First-principles data

crystal; space group; case; theory; remark; result
amorphous InGaZnO4 (bare surface); -; etch step COF2(g) → COF (on 1 Ga and 1 O) + F (on 2 Zn), with the surface's O-Ga and In-O formed (COF2 breaking its C-F bond), A_cell = 1.16 nm²; rev-vdW-DF2//r2SCAN+rVV10; "not checked against measurements; a higher saddle may lie on the way; one patch of a glass that a learned potential made; the path starts from an adduct; the saddle covers only a later part of the step"; "ΔE‡ relative to the adsorbed reactants 0.26 eV; energy of the transition state with respect to the infinitely separated reactants -0.75 eV; overall reaction barrier, taken as the greatest climb from any state to one after it 0.26 eV"
supported Fe_5 cluster on bare GaN(10-10); -; unreacted on the surface; PBEsol; the same calculation in r2SCAN+rVV10 missed its lab check; energy of the heaped or upright form relative to the flat-lying form 0.63 eV
baddeleyite-type HfO2; -; (Cu_i + Al_Hf) complex, charge +3, spin 1/2, about C1 symmetry, nucleus: O with 3 Hf at 2.14 to 2.20 Å, with the most spin; HSE06; -; p-projected spin magnetization within the atom's PAW sphere 0.618 electrons
surface reaction IrCl(CO)3_ads → Ir(CO)3_ads + Cl_ads on Ir(111) with 7.8 × 10¹⁴ cm⁻² of preadsorbed Si; -; slab cell with a surface area of 1.03 nm²; harmonic transition-state theory on RPBE//rev-vdW-DF2; "the surface itself rearranges; may be too fast, as any rise to the separated fragments isn't counted"; log10 of the reaction probability per gas-surface collision at 300 °C 0.0
2H-WSe2; -; (H_i + Vac_Se) complex, 2H polytype, at the measured lattice, charge 0, Cs symmetry, local vibrational mode: the 2nd highest of 3, an asymmetric W-H-W stretch; r²SCAN; -; "fraction of the mode's kinetic energy localized on the defect's H atom 0.99; angle of the mode eigenvector to the crystallographic c axis at the defect's hydrogen atom 84 degrees"
freestanding (111)-oriented Hf0.5Zr0.5O2 thin film 10 cation layers thick, cut from the ferroelectric orthorhombic Pca2_1 phase; -; polar along c, Hf and Zr ordered in alternate layers, positive face with 4 adsorbed H2O minus 1 H⁺, negative face with 4 adsorbed H2O plus 1 H⁺, all per 45 Å²; r2SCAN on r2SCAN+rVV10 geometries; not checked against measurements; "surface energy σ (mean of both faces, relative to the crystal and free H2O at 0 K) -0.33 J/m²; relative energy ΔE taking the bulk m-phase (P21/c) and isolated H2O at 0 K as zero 8.4 meV per cation; parent bulk phase energy with the monoclinic (P21/c) bulk set to zero 54.6 meV per cation; E_ads(H2O) per cell vs. the bare slab (negative = favourable) -10.672 eV"
baddeleyite (ZrO2); -; point defect Au_Zr, net magnetization 1 μB (q = -2), 0 μB (q = -3), metastable geometry for q = -3; HSE06; "the host also self-traps holes; such barriers missed their lab check, and real ones can be far lower"; Marcus barrier for hole capture in charge state -3 0.91 eV
amorphous In-Ga-Zn-O (In:Ga:Zn = 2:1:3); -; "O atom (neighbours Zn at 2.00 Å (which has 4 O), In at 2.12 Å (5 O), In at 2.20 Å (4 O), Zn at 2.27 Å (5 O); 2.88 Å from the defect) at an O vacancy (charge 0; the missing O was bonded to 3 In and 1 Zn; nearest metals Zn at 1.9 Å, In at 1.9 Å, In at 2.1 Å, In at 2.3 Å and Ga at 3.3 Å)"; LAK on r2SCAN geometries; "such values missed their lab check; a learned potential made the glass; the sign means little, as η is near 1"; "electric quadrupole coupling constant C_Q of the O-17 nucleus -2.94 MHz; asymmetry parameter η of the electric field gradient tensor 0.83"
wurtzite AlN; P63mc; (Vac_N + Si_Al) complex, net magnetization 1 μB (q = -1), 0 μB (q = -2), metastable geometry for q = -1; r²SCAN; "one charge is never the lowest (negative U); such barriers missed their lab check, and real ones can be far lower"; "ΔE_b for electron capture, q = -1 (classical, from potential energy curves along the configuration coordinate) 0.00 eV; Marcus activation energy for electron capture by the defect in charge state -1 0.00 eV; Marcus barrier for hole capture in charge state -2 2.31 eV"
the aqueous half-reaction [TiF3(OH)(H2O)2] + H⁺ + e⁻ ⇌ [TiF3(H2O)3]; -; -; PBE0-D3(BJ)/SMD//B3LYP-D4 with no outer waters; "the same calculation in ωB97M-V/SMD missed its lab check; the method's mean absolute error on like measurements is 0.38 V"; standard redox potential (vs. SHE) -0.24 V
fifth transition state in the aqueous cleavage of the Si-N bond of SiF3-N(SiH3)2 (a cluster model of silicon nitride) by water; -; "2 further explicit waters, in pure water, associative path; at this point: Si-N breaks"; B3LYP-D4/C-PCM; -; "length of the Si–N bond to the leaving group 2.340 angstrom; absolute value of the imaginary frequency 170 cm⁻¹"
c-Si; -; (Se_Si + N_Si) complex, charge-state-specific ground-state geometry; HSE06; a charge isn't stable at this strain; "E_f(ε) − E_f(0) for charge state q = 0, biaxial strain ε = -2% in the (001) plane, most favorable orientation -360 meV; E_f(ε) − E_f(0) for charge state q = 0, biaxial strain ε = +2% in the (001) plane, most favorable orientation 187 meV"
excess hydrogen atom in a-TaC; -; one cell, ground-state site, nearby Ta at 2.04, 2.08, 2.22 and 2.48 Å; r²SCAN; a learned potential made the glass; "Bader charge on H -0.63 e; rough estimate of the partial volume of hydrogen 2.1 Å^3; largest shift in a host atom's position (one carbon atom) 1.41 angstrom"
amorphous In-Ga-Zn-O (In:Ga:Zn = 2:1:2); -; "Ga atom (bonded to 5 O; 2.94 Å from the defect) at an O vacancy with one H 2.3 Å away (charge -1; as H on metal; the missing O was bonded to 2 In and 1 Zn; the metals nearest to the vacant site are In at 1.6 Å, In at 1.8 Å, Zn at 2.3 Å, Zn at 2.8 Å and Zn at 3.3 Å)"; r²SCAN; "such values missed their lab check; a learned potential made the glass; metals trap two of the electrons, and in HSE06 such forms are almost never as stable as charge +1"; "⁷¹Ga QCC (C_Q) -20.2 MHz; asymmetry parameter η of the electric field gradient tensor 0.55"
bilayer of ZrSSe (S-Zr-Se from the bottom) on GaSe in AbbA AbC stacking; -; stacking sequence read from the bottom up, capital letters denote anions, lattice-matched by strain; HSE06-D3(BJ) on r2SCAN+rVV10 geometries; not checked against measurements; electrostatic potential offset between vacuum plateaus (top minus bottom) -153.5 mV
Cl–Ge(111) (one Ge–Cl bond per surface Ge); -; band of the Ge-Cl stretch of Cl bonded to Ge (9 modes per cell), 1.2 nm² per periodic cell; rev-vdW-DF2; -; intensity-weighted ⟨ν̃_harm⟩ 414 cm⁻¹
Pt; Fm-3m; Cu on Pt's site at the 1/2⟨110⟩ 60° dislocation, Burgers vector 1/2⟨110⟩, line along ⟨110⟩, glide plane (111), one defect per 8.3 Å of line; r2SCAN on PBEsol geometries; this method missed its lab check in other metals; defect–dislocation binding energy, positive for attraction 0.01 eV
CH3C(O)CHCCH2 adsorbed on Al/Cu-terminated η2-CuAl(001) (axes b < c < a); -; -; detailed balance with unit sticking on optB88-vdW//rev-vdW-DF2; the same calculation in rev-vdW-DF2 missed its lab check on binding energies; "base-10 logarithm of the desorption rate constant in s⁻¹ at 200 °C -16.6; base-10 logarithm of the desorption rate constant in s⁻¹ at 300 °C -10.3; base-10 logarithm of the desorption rate constant in s⁻¹ at 400 °C -6.0"
amorphous In-Ga-Zn oxide (In:Ga:Zn = 1:4:1); -; "Zn atom (bonded to 4 O; 2.31 Å from the defect) at an O vacancy (charge 0; the missing O was bonded to 1 In, 1 Ga and 1 Zn; nearest metals In at 2.3 Å, Zn at 2.3 Å, Ga at 2.6 Å, Ga at 2.6 Å and Zn at 3.2 Å)"; r²SCAN; "such values missed their lab check; a learned potential made the glass; it may ionize in a larger cell; includes a lasting rearrangement of the glass; the sign means little, as η is near 1"; "⁶⁷Zn NQCC (C_Q) 15.7 MHz; asymmetry parameter η of the electric field gradient tensor 0.95"
Ga2O3 in the amorphous phase; -; "Ga atom (neighbours O at 1.83, 1.85, 1.90, 1.99 and 2.08 Å; nearest metal Ga at 2.69 Å; 4.86 Å from the defect) at an O vacancy holding one H (charge 0; as H on metal; the missing O was bonded to 3 Ga; nearest metals Ga at 1.9 Å, Ga at 2.1 Å, Ga at 2.1 Å, Ga at 3.1 Å and Ga at 3.6 Å)"; r²SCAN; "a learned potential made the glass; this form is never the stable one in HSE06"; "N_s↑ − N_s↓ in the atom's PAW sphere 0.007 electrons; p-projected spin density integrated over the atomic PAW sphere 0.005 electrons; d-orbital spin population in the atom's PAW sphere 0.001 electrons"
hydroxyl-terminated hexagonal La2O3(0001) with a surface OH density of 10.0 nm⁻²; -; reaction O-H* + La(iPrCp)3 → O-La(iPrCp)2* + iPrCpH (first ligand exchange), in-plane supercell area 1.20 nm²; transition-state theory on HSE06-D3(BJ)//r2SCAN+rVV10; "r2SCAN+rVV10 missed its lab check on barriers; a higher saddle may lie on the way; crowded by its periodic images; the products lie above the transition state"; "base-10 logarithm of the rate constant (s⁻¹) at 100 °C, with the adsorbed state as the initial state 3.1; base-10 logarithm of the rate constant (s⁻¹) at 200 °C, with the adsorbed state as the initial state 5.1; base-10 logarithm of the rate constant (s⁻¹) at 300 °C, with the adsorbed state as the initial state 6.4; base-10 logarithm of the rate constant (s⁻¹) at 400 °C, with the adsorbed state as the initial state 7.4"
gaseous SO2Cl2; -; name: sulfuryl chloride; binary-encounter-Bethe (BEB) theory on G0W0 levels//ωB97X-D3(BJ); not checked against measurements; "Maxwellian EII rate coefficient at kT_e = 2 eV 9.6e-17 m³/s; Maxwellian EII rate coefficient at kT_e = 3 eV 1.2e-15 m³/s; Maxwellian EII rate coefficient at kT_e = 5 eV 1e-14 m³/s; Maxwellian EII rate coefficient at kT_e = 10 eV 6.5e-14 m³/s"
RhSi; Pnma; freestanding 1.28 nm thick membrane with (001) surface orientation, made, 16 atomic layers thick, terminated on each side by Si 0.93 Å above the next Rh plane before relaxation, current in the [010] direction at 300 K; PBEsol + non-self-consistent spin-orbit coupling on rescaled r2SCAN geometries; not checked against measurements; "width-normalised Sharvin conductance G_Sh/W 8.38 G₀/nm; area-specific ballistic conductance G_bal/A 0.511 ×10¹⁵ S/m²; conductance per unit cross section relative to bulk in the ballistic limit 1.36; conductivity ratio σ/σ_bulk assuming equal, constant relaxation times 1.24"
third transition state in the aqueous cleavage of the Ge-N bond of GeF3-NH2 (a cluster model of the oxidised surface of a nitride of Ge) by water; -; "3 further explicit waters, in pure water, associative path; at this point: 2 H transfers"; ωB97M-V/SMD//B3LYP-D4; -; "Ge(central)–N(leaving) Wiberg index 0.77; intrinsic atomic orbital (IAO) charge on the Ge center 1.82 e; IAO-derived partial atomic charge on the N being displaced -0.93 e"
transition state of the gas-phase reaction Ru(cyclo[CHCHCHCHN])(EtCp) + Si(NH2)4 → Ru(cyclo[CHCHCHCHN])(NH2) + Si(NH2)3(cyclo[C(CH2CH3)CHCHCHCH]); -; "singlet path, step 2 of 2; second reactant: a molecular model of an amino group; surface modeled: silicon nitride"; ωB97X-D3(BJ); -; "Si-C internuclear distance for the bond formed in going from reactants to products 1.90 angstrom; silicon-carbon bond order from Mayer analysis for the bond that the reaction forms 0.91"
GaP (F-43m) with a substitutional silicon concentration of 1.5×10²¹ cm⁻³ (6.25% of the gallium sublattice); -; neutral dopants in a periodic supercell, undoped r2SCAN lattice parameters, without SOC; TASK on r2SCAN geometries; the same calculation in HSE06 missed its lab check; calculated doping-induced change in the separation of the host-like conduction and valence band edges -0.085 eV
amorphous In-Ga-Zn-O (In:Ga:Zn = 1:3:6); -; "O atom (bonded to 1 In, 1 Ga and 1 Zn; to 1 In, 2 Ga and 1 Zn without the defect; 2.60 Å from the defect) at an O vacancy holding two H (charge +2; as one H on metal and a hydroxyl; the missing O was bonded to 1 Ga and 3 Zn; nearest metals Ga at 1.6 Å, Zn at 2.1 Å, Zn at 2.1 Å, Zn at 2.6 Å and In at 3.4 Å)"; HSE06 on r2SCAN geometries; "such values missed their lab check; a learned potential made the glass"; electric quadrupole coupling constant C_Q of the O-17 nucleus 2.91 MHz
rearranged form of bare C54-TiSi2(001), after adsorbing 5.1 O per nm²; -; removal of one surface atom as SiO(g), 1.57 nm² slab cell; r2SCAN+rVV10; "not checked against measurements; a rebuilt layer, which a real surface needn't reach; an upper bound"; ΔE_removal at the most favorable site found, with any ligands drawn from the surface 4.36 eV
hafnon (HfSiO4); -; point defect Ge_Hf, spin magnetic moments of 1 and 0 μB in charge states +1 and 0, respectively; DD-r2SCAN; -; "ΔQ in the one-dimensional configuration coordinate diagram (+1/0) 2.77 amu^½ Å; max. atomic displacement, +1/0 0.15 angstrom"
amorphous In-Ga-Zn-O (In:Ga:Zn = 3:2:1); -; "O atom (bonded to 1 In, 1 Ga and 1 Zn; 3.81 Å from the defect) at interstitial H (charge -1; as a hydroxyl; nearest metals In at 2.4 Å, Zn at 2.4 Å, In at 2.5 Å, Ga at 2.6 Å and In at 3.1 Å)"; LAK on r2SCAN geometries; "such values missed their lab check; a learned potential made the glass; metals trap two of the electrons, and in HSE06 such forms are almost never as stable as charge +1"; electric quadrupole coupling constant C_Q of the O-17 nucleus 4.89 MHz
amorphous In-Ga-Zn-O (In:Ga:Zn = 1:3:2); -; "O atom (bonded to 1 In and 2 Ga; 2.93 Å from the defect) at an O vacancy (charge 0; the missing O was bonded to 2 Ga and 1 Zn; nearest metals Ga at 1.5 Å, Ga at 1.5 Å, Zn at 2.0 Å, Ga at 2.9 Å and Zn at 3.5 Å)"; r²SCAN; "such values missed their lab check; a learned potential made the glass"; "electric quadrupole coupling constant C_Q of the O-17 nucleus 4.54 MHz; asymmetry parameter η of the electric field gradient tensor 0.23"
amorphous In-Ga oxide (In:Ga = 1:2); -; "In atom (bonded to 5 O; 2.93 Å from the defect) at an O vacancy with one H 4.3 Å away (charge +1; as H on metal; the missing O was bonded to 1 In and 2 Ga; the metals nearest to the vacant site are Ga at 1.9 Å, In at 2.0 Å, Ga at 2.3 Å, In at 2.9 Å and Ga at 3.5 Å)"; HSE06 on r2SCAN geometries; "such values missed their lab check, which had only other elements; a learned potential made the glass"; indium-115 quadrupolar coupling C_Q 281 MHz